[hybrid DFT (HSE06)] Pt2AgIn4 in R-3m, No. 166: volume per atom = 22.2 Å^3/atom
[DFT (PBEsol)] V4Mn in I4/m, No. 87: volume per atom = 12.3 Å^3/atom